Co(VO)₂(PO₄)₂·4H₂O (space group No. 2)
functional: r²SCAN+U
elastic stiffness constant C45: 1.6 GPa
elastic stiffness constant C46: 0.6 GPa
elastic stiffness constant C56: 0.6 GPa

Ga₂VTi₃ (space group No. 65)
functional: DFT (r2SCAN)
elastic stiffness constant C11: 185 GPa
elastic stiffness constant C12: 80.0 GPa
elastic stiffness constant C13: 106 GPa
elastic stiffness constant C22: 199 GPa
elastic stiffness constant C23: 79.6 GPa
elastic stiffness constant C33: 150 GPa